Computed values

When a neutral nitrogen monovacancy (VN) (site 2 of 3) in rhombohedral Al₂B₄N₅As (space group R3) (48-atom supercell) is calculated with HSE06, the largest shift of a host atom is 0.257 Å.
We ran r2SCAN on neutral interstitial strontium (Srᵢ) in monoclinic Al₂Au₄Sr₃ (space group C2/m) (27-atom supercell) and found that its largest shift of a host atom is 1.523 Å.